According to r2SCAN+rVV10, triclinic C₁₅H₉I₂N [P-1, #2] has an electrons per atom (filled shells, C 2p) of 2.8, a band centre from the valence band top (filled shells, C 2p) of -4.63 eV, an electrons per atom (filled shells, H 1s) of 0.7, a band centre from the valence band top (filled shells, H 1s) of -5.60 eV, an electrons per atom (filled shells, N 2p) of 3.5 and a band centre from the valence band top (filled shells, N 2p) of -3.84 eV.
According to DFT-r2SCAN, orthorhombic AlNb₄ [Fmmm, #69] has an electrons per atom (filled shells, Nb 4d) of 4.3, a band centre from the Fermi level (filled shells, Nb 4d) of -1.72 eV, an electrons per atom (filled shells, Al 3p) of 2.1 and a band centre from the Fermi level (filled shells, Al 3p) of -3.23 eV.
According to r2SCAN+U, Bi3CrO7 [C2221] has an electrons per atom (filled shells, O 2p) of 4.9 and a band centre from the valence band top (filled shells, O 2p) of -3.25 eV.
At the DFT-r2SCAN level, HfCoNiZn [F-43m] shows an electrons per atom (filled shells, Zn 3d) of 9.9 and a band centre from the Fermi level (filled shells, Zn 3d) of -7.14 eV.